crystal, symmetry, method, calculated E_g (direct) [eV]
TaWO5 (tantalum tungsten oxide), C2/c, HSE06, 1.58
Ca2SeBr2, P-3m1, HSE06, 4.94